Computed values

crystal  case  functional  minimum Ti–Co separation [angstrom]  minimum Ti–Si separation [angstrom]  q_Bader(Ti solute) [e]  normal expansion relative to the clean grain boundary [angstrom]
Ti substituting for Si at the Σ3 (112)[1-10] symmetric tilt grain boundary of fluorite CoSi2  boundary loaded with 2.89 solute atoms per nm²  r²SCAN  2.37  2.53  1.41  0.07